First-principles data

Bi3Nb2O11SrTeY(001) (space group P2_1, #4); r2SCAN meta-GGA; surface energy 0.5 J/m²